Simulation summary

Formula	Symmetry	Case	Method	Result
hcp elemental ruthenium	-	under uniaxial strain of +1.5% in the [11-20] direction	EAM (force field)	elastic strain energy 3.575 meV atom⁻¹; uniaxial normal stress (compression negative) 3.696 GPa
CoMn3B2	Fmm2	-	r²SCAN	mean atomic volume 9.2 Å^3/atom